First-principles data

DFT-r2SCAN gives C14 Laves phase CsNa2 [P63/mmc] an unscreened plasma energy ħω_pl of 2.8 eV, a Fermi velocity vF (rms) of 0.55 ×10⁶ m/s, an Allen–Dynes logarithmically averaged phonon energy of 6.5 meV, a coupling-weighted RMS phonon energy of 8.5 meV, an electron-phonon coupling constant λ times mean square phonon energy of 17 meV² and a phonon energy at which the cumulative electron-phonon coupling λ(ω) reaches half its total of 9.4 meV.
DFT-PBEsol predicts that EuTl2 [P63/mmc] has a Drude plasma frequency for carriers of each spin separately of 1.3 eV, a Fermi-level DOS for each spin direction of 0.15 per eV per atom, an EPC constant λ (each spin) of 0.15 and a transport EPC parameter in each spin channel of 0.17.
DFT-r2SCAN predicts that tetragonal ZrCuSi₂ [P4/nmm] has a ħω_p,a of 4.7 eV and a Drude plasma energy ħω_p in the c direction of 3.4 eV.
DFT-r2SCAN predicts that hexagonal Nb₅Si₃B [P6₃/mcm] has an unscreened plasma energy ħω_pl of 3.6 eV, a Fermi velocity vF (rms) of 0.39 ×10⁶ m/s, an Allen–Dynes logarithmically averaged phonon energy of 25 meV, a coupling-weighted RMS phonon energy of 31 meV, an electron-phonon coupling constant λ times mean square phonon energy of 460 meV² and a phonon energy at which the cumulative electron-phonon coupling λ(ω) reaches half its total of 22 meV.